First-principles data

Q: What does rVV10 give for CuPtF₆ in R-3, #148 (+2% [0001] uniaxial strain)?
A: The D(E) averaged from about 0.2 eV below to about 0.2 eV above EF is 0.674 states/eV per atom, the spin polarization near the Fermi level is -99.97 % and the largest local magnetic moment (spin contribution) is 0.682 μ_B.

Task: estimate the HSE06 result for Ru₃Zn in Pmmm, #47.
Answer: D(E) averaged from about 0.2 eV below to about 0.2 eV above EF 0.613 states/eV per atom, mean magnitude of the group velocity on the Fermi surface 5.598 10⁵ m/s, polycrystalline shear modulus in the Voigt-Reuss-Hill approximation 131.5 GPa, Young's modulus E in the Hill approximation 339.9 GPa, νH 0.292 and longitudinal sound speed in the polycrystalline material 6.252 km s⁻¹

Task: estimate the SG4 result for orthorhombic VIr (-1.2% [010] uniaxial strain).
Answer: D(E) averaged from about 0.2 eV below to about 0.2 eV above EF 0.675 states/eV per atom, mean magnitude of the group velocity on the Fermi surface 2.803 10⁵ m/s, E_strained − E_unstrained 1.803 meV atom⁻¹ and uniaxial tensile stress (negative in compression) -3.408 GPa

Q: What does PBEsol give for Ti₃C in R-3c, #167 (using the Ti₃O cell parameters)?
A: The D(E) averaged from about 0.2 eV below to about 0.2 eV above EF is 0.781 states/eV per atom.

Q: What does OFR2 give for Mn₂C in I4/mcm, #140?
A: The D(E) averaged from about 0.2 eV below to about 0.2 eV above EF is 1.022 states/eV per atom, the spin polarization near the Fermi level is 46.03 % and the largest local magnetic moment (spin contribution) is 1.966 μ_B.

Task: estimate the r²SCAN-L result for BaAg₂InSn in Imm2, #44.
Answer: D(E) averaged from about 0.2 eV below to about 0.2 eV above EF 0.455 states/eV per atom

Task: estimate the optB88-vdW result for Au2Al in P-62m.
Answer: D(E) averaged from about 0.2 eV below to about 0.2 eV above EF 0.369 states/eV per atom

Q: What does LDA give for RhCu₂Al in F-43m, #216?
A: The D(E) averaged from about 0.2 eV below to about 0.2 eV above EF is 0.436 states/eV per atom and the mean magnitude of the group velocity on the Fermi surface is 6.491 10⁵ m/s.

Task: estimate the PBEsol result for CrRh₄ in I4/m, #87 (+1% [100] uniaxial strain).
Answer: D(E) averaged from about 0.2 eV below to about 0.2 eV above EF 1.135 states/eV per atom, spin polarization near the Fermi level 10.18 %, largest local magnetic moment (spin contribution) 1.579 μ_B, E_strained − E_unstrained 1.371 meV atom⁻¹ and uniaxial tensile stress (negative in compression) 3.317 GPa

Task: estimate the r²SCAN result for BaZrN₂ in R-3m, #166.
Answer: D(E) averaged from about 0.2 eV below to about 0.2 eV above EF 0.077 states/eV per atom

Task: estimate the rev-vdW-DF2 result for Hf₃TaCN₃ in Immm, #71.
Answer: D(E) averaged from about 0.2 eV below to about 0.2 eV above EF 0.283 states/eV per atom

Task: estimate the PBEsol result for rock-salt VC in Fm-3m, #225 (+1.12% [110]/[001] shear strain).
Answer: D(E) averaged from about 0.2 eV below to about 0.2 eV above EF 0.543 states/eV per atom, mean magnitude of the group velocity on the Fermi surface 4.814 10⁵ m/s, E_strained − E_unstrained 0.653 meV atom⁻¹ and shear component of the stress tensor 2.189 GPa

Q: What does r²SCAN+SOC give for LaPdBi₂ in P4/nmm, #129?
A: The D(E) averaged from about 0.2 eV below to about 0.2 eV above EF is 0.600 states/eV per atom.

Q: What does HSE06 give for TaPd₂Al in P4/mmm, #123 ((001) biaxial strain, ε = +2%)?
A: The D(E) averaged from about 0.2 eV below to about 0.2 eV above EF is 0.494 states/eV per atom, the mean magnitude of the group velocity on the Fermi surface is 6.339 10⁵ m/s, the E_strained − E_unstrained is 7.351 meV atom⁻¹ and the average in-plane normal stress (+ tensile, − compressive) is 4.039 GPa.

Q: What does WC give for HfAuCuIn in F-43m, #216?
A: The D(E) averaged from about 0.2 eV below to about 0.2 eV above EF is 0.332 states/eV per atom and the mean magnitude of the group velocity on the Fermi surface is 7.144 10⁵ m/s.

Task: estimate the r²SCAN result for Ni₂Ga₂Sn in P-3m1, #164.
Answer: D(E) averaged from about 0.2 eV below to about 0.2 eV above EF 0.236 states/eV per atom